At the HSE06 + SOC level, holes in In3AlF6 in Fmmm shows a thermoelectric power (TEP) at 600 K with doping of 1e+18 per cubic centimetre of 625 uV/K, a thermoelectric power (TEP) at 600 K with doping of 1e+19 per cubic centimetre of 427 uV/K, a thermoelectric power (TEP) at 600 K with doping of 1e+20 per cubic centimetre of 232 uV/K and a thermoelectric power (TEP) at 600 K with doping of 1e+21 per cubic centimetre of 70 uV/K.
At the r2SCAN + SOC level, holes in PbTi₄P₆O₂₄ in R3̄ (remark: The holes are so heavy that they may hop rather than move in bands, which the calculation assumes) shows a thermoelectric power (TEP) at 600 K with doping of 1e+18 per cubic centimetre of 823 uV/K, a thermoelectric power (TEP) at 600 K with doping of 1e+19 per cubic centimetre of 625 uV/K, a thermoelectric power (TEP) at 600 K with doping of 1e+20 per cubic centimetre of 427 uV/K and a thermoelectric power (TEP) at 600 K with doping of 1e+21 per cubic centimetre of 228 uV/K.
According to r2SCAN + SOC, electrons as charge carriers in In₂GeTe₄ in I4̄2m (remark: The undoped crystal's own electrons and holes change the coefficient by 10 μV/K or more up to 10¹⁹ per cm³ at 300 K, up to 10²⁰ at 600 K and up to 10²⁰ at 900 K, and the second set's often at heavier doping and lower temperature too. Those values hang on the gap, and on giving electrons and holes the same relaxation time. r2SCAN usually makes a gap too narrow. HSE06 gives these bands a gap of 0.29 eV) has a thermoelectric power (TEP) at 600 K with doping of 1e+18 per cubic centimetre of -39 uV/K, a thermoelectric power (TEP) at 600 K with doping of 1e+19 per cubic centimetre of -63 uV/K, a thermoelectric power (TEP) at 600 K with doping of 1e+20 per cubic centimetre of -125 uV/K and a thermoelectric power (TEP) at 600 K with doping of 1e+21 per cubic centimetre of -44 uV/K.
At the HSE06 + SOC level, electrons as charge carriers in Ca₃Li₄Si₂N₆ in C2/m shows a thermoelectric power (TEP) at 600 K with doping of 1e+18 per cubic centimetre of -578 uV/K, a thermoelectric power (TEP) at 600 K with doping of 1e+19 per cubic centimetre of -380 uV/K, a thermoelectric power (TEP) at 600 K with doping of 1e+20 per cubic centimetre of -190 uV/K and a thermoelectric power (TEP) at 600 K with doping of 1e+21 per cubic centimetre of -52 uV/K.